Computed values

The band of the Si-O stretch of O bonded to Hf and Si (mixed with the Hf-O stretch of O bonded to Hf and Si; one mode per cell) at the reacting site before the step O-H* + O-HfI3* → (O)2HfI2* + HI (earlier: HfI4 binds at O-H and loses I as HI) on amorphous SiO2 with 4.1 OH per nm² (1.5 nm² cell) was studied in r²SCAN+rVV10 (remark: one small patch, and a learned potential made the glass), where its mean length of the stretching bonds equals 1.594 Å, its Cartesian force constant between the bond's two atoms (along the bond) equals 27.7 eV/Å² and its share of the named motion in the band equals 60 %.